Simulation summary

Q: What does r2SCAN+rVV10 give for tetragonal silver monoiodide?
A: The electron DOS mass is 0.24 m₀, the hole DOS mass is 1.46 m₀, the minimum CB to CB+1 separation ΔE_min around the CBM is 2.58 eV, the electron effective mass in the lightest direction is 0.24 m₀, the effective electron mass m_n* in the direction of largest mass is 0.27 m₀ and the energy separation between the CBM and the opposite-spin conduction band edge is 0.00 eV.
Measurements on AgI (phase not stated) find an electron mass of 0.53 m_e (weighted average over directions).

Task: estimate the r2SCAN+U result for ZnMnO2 (I-42d, #122).
Answer: bulk elastic modulus 134 GPa

Task: estimate the r²SCAN result for HfTi4Ta4W (P4/m).
Answer: density ρ 11.93 g/cc, decomposition energy ΔE_d (compound minus competing phases) 152 meV/atom, cohesive energy (E_coh) 6.35 eV per atom and DOS(E_F) 1.46 per eV per atom

Q: What does HSE06 give for Li2ZnGa2O5 (Cmc21)?
A: The magnetization M is 0.00 μ_B/atom.

Q: What does r²SCAN give for LaWB4 (Pbam, #55)?
A: The modulus of elasticity in shear is 172 GPa and the Young's modulus E is 402 GPa.

Q: What does r2SCAN+rVV10 give for Ra6Pt2TlBi (P-6)?
A: The magnetization M is 0.00 μ_B/atom.

Task: estimate the HSE06 result for YNb3O6 (P-62m, #189).
Answer: theoretical minimum direct band gap 2.24 eV and theoretical SOC-corrected band gap 1.88 eV

Q: What does r²SCAN give for the (210) face of PbGa4S4 (Pa-3, #205)?
A: The surface energy is 0.56 J/m².